Computed values

1. BiCaO3 (R3, no. 146): r2SCAN electronic permittivity 6.03, ionic permittivity 14.6, refractive index 2.46, birefringence 0.020, reflectance below the gap 0.177, electronic polarisability 11.2 Å³ per formula unit
2. Ho5O12Re2 (C2/m, no. 12): PBEsol+U electronic permittivity 5.55, ionic permittivity 11.6, refractive index 2.36, birefringence 0.449, reflectance below the gap 0.163, electronic polarisability 34.9 Å³ per formula unit
3. CdO2Zn (P-4m2, no. 115): r2SCAN electronic permittivity 6.34, ionic permittivity 5.36, refractive index 2.52, birefringence 0.066, reflectance below the gap 0.186, electronic polarisability 8.47 Å³ per formula unit
4. CaO5Sn2 (Cmcm, no. 63): r2SCAN electronic permittivity 3.67, ionic permittivity 5.73, refractive index 1.92, birefringence 0.034, reflectance below the gap 0.099, electronic polarisability 12.8 Å³ per formula unit
5. CKNSe (P2_1/c, no. 14): HSE06 electronic permittivity 2.77, refractive index 1.66, birefringence 0.183, reflectance below the gap 0.062, electronic polarisability 8.24 Å³ per formula unit
6. MnNaO4V (Pnma, no. 62): HSE06 electronic permittivity 3.79, refractive index 1.95, birefringence 0.075, reflectance below the gap 0.103, electronic polarisability 9.96 Å³ per formula unit
7. BaCaPb (Pnma, no. 62): r2SCAN electronic permittivity 15.5, ionic permittivity 11.5, refractive index 3.94, birefringence 0.144, reflectance below the gap 0.354, electronic polarisability 23.1 Å³ per formula unit
8. NbO4Rh (I4_1md, no. 109): HSE06 electronic permittivity 6.71, refractive index 2.59, birefringence 0.132, reflectance below the gap 0.196, electronic polarisability 10.5 Å³ per formula unit
9. Al4CaO7 (Pmn2_1, no. 31): r2SCAN electronic permittivity 2.62, ionic permittivity 6.10, refractive index 1.62, birefringence 0.020, reflectance below the gap 0.056, electronic polarisability 13.3 Å³ per formula unit; vs observed: Al4CaO7 (C2/c): refractive index 1.64 (single crystal, approximate, 0.4% Nd); Al4CaO7 (monoclinic, C2/c): size of the birefringence 0.035 (single crystal, at 589 nm)
10. BS (P-3m1, no. 164): r2SCAN and r2SCAN+rVV10 electronic permittivity 5.79, ionic permittivity 0.49, refractive index 2.41, birefringence 0.636, reflectance below the gap 0.171, electronic polarisability 4.09 Å³ per formula unit
11. As2BaCuO7 (P2_1/c, no. 14): HSE06 electronic permittivity 3.08, refractive index 1.76, birefringence 0.073, reflectance below the gap 0.075, electronic polarisability 15.7 Å³ per formula unit
12. As2Mo2O12Sr (P2_1/c, no. 14): HSE06 electronic permittivity 3.32, refractive index 1.82, birefringence 0.160, reflectance below the gap 0.085, electronic polarisability 24.8 Å³ per formula unit
13. AgCuF2S2Sr2 (P-4m2, no. 115): HSE06 electronic permittivity 4.50, refractive index 2.12, birefringence 0.242, reflectance below the gap 0.129, electronic polarisability 18.4 Å³ per formula unit
14. CaIr2O12Sr7 (R32, no. 155): HSE06 electronic permittivity 4.18, refractive index 2.05, birefringence 0.046, reflectance below the gap 0.118, electronic polarisability 39.4 Å³ per formula unit
15. HfS4Ti (C2/m, no. 12): HSE06 electronic permittivity 8.93, refractive index 2.99, birefringence 0.974, reflectance below the gap 0.249, electronic polarisability 21.7 Å³ per formula unit
16. Ba3CoO9Sb2 (P-3m1, no. 164): HSE06 electronic permittivity 4.23, refractive index 2.06, birefringence 0.019, reflectance below the gap 0.119, electronic polarisability 25.5 Å³ per formula unit